interstitial H in amorphous InGaZnO4 of low density (4.75 g/cm³), mean over samples, Fermi level at the conduction band minimum, against ½H2 by HSE06 (relaxed in HSE06) (remark: a learned potential made the glass; the activation energy is too high, to judge by measurements) -> sum of the lowest formation energy and the long-range migration barrier, charge +1 0.64 eV